Calculated properties

## dissociative ionization of gaseous SnF₂(OH)₂ into SnF(OH)₂ + F⁺ + 2 e⁻ by electron impact
PBE0-D3(BJ)//ωB97X-D3(BJ) results
remark: not checked against measurements
thermochemical threshold at 0 K: 21.97 eV

## polar o-ZrO₂ co-doped on the cation sublattice with Mg (3.12%) and Mo (3.12%), stress-free, one quasi-random Zr30MgMoO64 cell, single domain, axis 1 the long one and 3 along the polarization as counted from fluorite
DFT (r2SCAN) results
remark: not checked against measurements
stiffness coefficient C11: 282 GPa
stiffness coefficient C22: 360 GPa
stiffness coefficient C33: 360 GPa
stiffness coefficient C23: 110 GPa
stiffness coefficient C13: 71 GPa
stiffness coefficient C12: 100 GPa

## V_O–N complex near the a-HfO₂/a-InGa₃Zn₂O₈ interface, 6.3 Å into the amorphous InGa3Zn2O8 from interface 1
TASK results
remark: one site in one model; shallow levels aren't counted
most stable defect charge state with the Fermi energy at the amorphous InGa₃Zn₂O₈ valence-band edge: 1 e
q(EF = E_CBM), a-InGa₃Zn₂O₈: -1 e

## polar orthorhombic (Pca21) Hf₀.₅Zr₀.₅O₂ with Ge on 6.25% of the cation sites, (001) film at -3% biaxial strain, one quasi-random Hf15Zr15Ge2O64 cell, uniform polarization reversal through the tetragonal structure
DFT-LDA results
remark: not checked against measurements
barrier height for polarization switching: 63.8 meV per formula unit
reaction energy of polarization switching, E_final − E_initial, without dopant rearrangement: 9.5 meV per formula unit
Ps = ΔP/2 along the c axis: 59.8 μC/cm²

## antipolar o-ZrO₂ (100) film (Pbca, freestanding, 6 cation layers thick), indexed on a 10.1 × 5.3 × 5.1 Å cell, at -3% biaxial strain, bare
r2SCAN+rVV10 results
remark: not checked against measurements
out-of-plane distance between metal-ion layers 1 and 2, numbered from each free surface and averaged over the two: 2.647 Å
out-of-plane distance between metal-ion layers 2 and 3, numbered from each free surface and averaged over the two: 2.755 Å
out-of-plane distance between metal-ion layers 3 and 4, numbered from each free surface and averaged over the two: 2.409 Å

## amorphous HfO2 with 6.7 OH per nm², surface O atom (bonded to 2 H and Hf; donating an H bond to Cl, donating an H bond to O; 1.1 Å below the adsorbate-free surface's top heavy atom) beside intact adsorbed MoOCl4, coverage 0.84 per nm²
HSE06 ΔSCF on r2SCAN+rVV10 geometries results
remark: its lab check passed, but had no case like this; one small patch, and a learned potential made the glass; at best metastable, as a reacted form is lower; a bond of the surface opens
O 1s core ionization energy (relative to the vacuum level of the surface with no adsorbate, calibrated using one experimental peak): 537.51 eV
XPS chemical shift of O 1s from the substrate component: 3.16 eV

## amorphous multicomponent oxide with In, Ga and Zn cations in a mole ratio of 3:1:2, Ga atom (neighbours O at 1.87, 1.92, 1.93, 1.95 and 2.00 Å; nearest metal In at 2.97 Å), defect-free, quenched sample 6
DFT (r2SCAN) results
remark: not checked against measurements; a learned potential made the glass
initial-state ΔBE(Ga 1s) vs. the Ga mean in the defect-free film: -0.07 eV

## EtNH2 adsorbed on bare W(110), coverage 0.88 per nm², intact
r2SCAN+rVV10 results
adsorbate charge state from Bader charge analysis (net charge, electron gain negative): 0.06 e
ΔWF on adsorption: -1.00 eV

## aqueous conversion of [Sb(C2H4NO2)(OH)2(H2O)] (roughly square pyramidal, singlet, ligand bound by 1 amine N and 1 carboxyl O) to [Sb(C2H5NO2)(OH)3] (seesaw, singlet, ligand bound by 1 carboxyl O, protonated at amine N), balanced by liquid water; ligand, in any protonation state: glycinate
PBE0-D3(BJ)/SMD//B3LYP-D4 with no outer waters results
remark: not checked against measurements
standard Gibbs energy change at 25 °C: -6.5 kJ/mol

## reaction in water with reactants H₃PO₄ and SiF(OH)₂(OSiF₃) and products SiF₃(OP(O)(OH)₂) and SiF(OH)₃, undissociated molecules at 1 mol/L in pure water, no explicit solvent
ωB97M-V/SMD//B3LYP-D4 results
remark: checked against only a few measurements
ΔG at 25 °C: 20.1 kJ/mol
change in electronic energy on reaction: 21.8 kJ/mol

## 4H-carborundum, (V_{C} + V_{Si}) complex, 4H polytype, charge -1, spin 1/2, on the quasi-cubic site of C and the quasi-cubic site of Si, about Cs symmetry
PBEsol on HSE06 geometries results
remark: a mean over unlike nuclei or directions
combined contribution of all carbon atoms to the net spin magnetisation: 0.93 electrons
combined contribution of all silicon atoms to the net spin magnetisation: 0.07 electrons

## initially clean Si(100)-p(2×2) (asymmetric dimers) with 3.4 Cl/nm² added, recoil ejection of SiCl from the surface, kick along the outward normal to the group SiCl as a whole, which has 3 Si-Si bonds to the surface and whose Si lies 1.94 Å below the highest atom, 1.18 nm² cell at 0 K
DFT (r2SCAN) results
remark: Bader's method divides the host's own bonds unreliably
q_Bader of the kicked Si (before the kick): 0.73 e
mean Bader charge on the bonded Si neighbors before the kick: 0.18 e